According to r²SCAN+rVV10, the 6-cation-layer free-standing (10-10) slab of hexagonal wurtzite AlN (P63mc) (3×2, bare, 1 La for Al per cell (92 Å²), dopants in the middle layers of the film) (remark: not checked against measurements) has a mean effective coordination number of La of 4.0, a mean bond length of La of 2.284 Å, a mean Bader charge of La of 1.79 e and a mean change in the bond vectors far from the dopants of 0.02 Å.

According to r²SCAN+rVV10, an isolated slab with 6 metal-atom layers built from bulk antipolar Pbca HfO2 in the (001) orientation (2 La on Hf sites and 1 O vacancy per 52 Å² cell, dopants in the innermost layers, clean surfaces, indices of the 10.0 × 5.2 × 5.0 Å bulk cell) (remark: not checked against measurements) has a mean effective coordination number of La of 5.15, a mean bond length of La of 2.337 Å, a mean Bader charge of La of 2.12 e, a shortest distance from La to La of 3.53 Å, a shortest distance from La to O vacancy of 2.20 Å and a mean change in the bond vectors far from the dopants of 0.06 Å.